With r2SCAN + T-matrix and Boltzmann transport, we obtain for Mn on Zn's site in ZnInGaO4 in R3m (ordered model, charge +3, 2 unpaired electrons, no free-carrier scattering, 1e20 defects/cm³) (remark: this method missed its lab check on dopants that give free carriers; the defect's scattering is probably a little low; leaves out scattering by the defect's spin or reorientation; the real, disordered material conducts heat much less well) a lattice thermal conductivity perpendicular to the c axis at room temperature of 18.0 W/(m·K) and a lattice thermal conductivity along the c axis at room temperature of 12.1 W/(m·K).